DFT results

Calculations on Ge substituting for As (site 1 of 2) in Ga4PAs2Sb (space group Pm) (1 in 8) with PET-OMat-S (machine-learned potential) yield a substitution energy of 0.8 eV.
Calculations on YNi2SiP (space group I4mm) with PBEsol+DMFT yield a largest lasting moment of a d shell in the paramagnet of 0.039 μB and a largest instantaneous moment of a d shell of 0.971 μB.
With DFT-r2SCAN, we obtain for Li substituting for Zn in UNi4Zn (space group F-43m) (1 in 4) a density of states within about 0.4 eV of the Fermi level of 1.192 states/eV per atom.
With DFT-PBEsol, we obtain for a neutral vacancy on the Ga sublattice in CuZn2GaSe4 (space group R3m) (32-atom cell) a density of states within about 0.4 eV of the Fermi level of 0.299 states/eV per atom.
Calculations on Hf3Co2Au3(10-10) (space group P-62m) (12.0 Å film) with DFT-r2SCAN yield a work function of 3.9 eV.
Calculations on a neutral vacancy on the Zr sublattice in Zr2AgAl2 (space group P4/mbm) (40-atom cell) with v2-sregTM yield a density of states within about 0.4 eV of the Fermi level of 0.559 states/eV per atom.
With DFT-r2SCAN, we obtain for Y4SnTe4 (space group C2/m) a calculated band gap of 0.0 eV.
Calculations on RbMgBi(100) (space group P4/nmm) (12.4 Å film) with WC yield an ionization potential of 3.4 eV.